Simulation summary

orthorhombic InGa₃Al₂P₆ (space group Pmm2, #25)
functional: PBEsol
polycrystalline P-wave velocity: 6.221 km/s
aggregate shear-wave velocity V_S: 3.526 km/s
Debye temperature (elastic): 422.8 K

cubic Cs₂SrCaCl₆ (space group Fm3̄m, #225)
functional: PET-MAD-S 1.6 (machine-learned potential)
polycrystalline P-wave velocity: 3.721 km/s
aggregate shear-wave velocity V_S: 2.045 km/s
Debye temperature (elastic): 209.7 K

Sr2RuCdO6 (space group C2/m)
functional: PBEsol
polycrystalline P-wave velocity: 5.290 km/s
aggregate shear-wave velocity V_S: 2.254 km/s
Debye temperature (elastic): 320.6 K

Ba2HfFeO6 (space group Fm-3m)
functional: PBEsol
remark: doubtful
polycrystalline P-wave velocity: 6.374 km/s
aggregate shear-wave velocity V_S: 3.700 km/s
Debye temperature (elastic): 525.0 K

cubic Lu₂Zr₂S₇ (space group Fd3̄m, #227)
functional: SevenNet-l3i5 (machine-learned potential)
polycrystalline P-wave velocity: 4.867 km/s
aggregate shear-wave velocity V_S: 2.332 km/s
Debye temperature (elastic): 273.7 K

ScRhS (space group F-43m)
functional: PBEsol
polycrystalline P-wave velocity: 5.544 km/s
aggregate shear-wave velocity V_S: 2.466 km/s
Debye temperature (elastic): 324.3 K

monoclinic RuW₂N₃ (space group Cm, #8)
functional: PBEsol
polycrystalline P-wave velocity: 6.135 km/s
aggregate shear-wave velocity V_S: 3.249 km/s
Debye temperature (elastic): 493.9 K

Y2PdAg (space group Fm-3m)
functional: MACE-MPA-0 (machine-learned potential)
polycrystalline P-wave velocity: 3.937 km/s
aggregate shear-wave velocity V_S: 2.013 km/s
Debye temperature (elastic): 235.9 K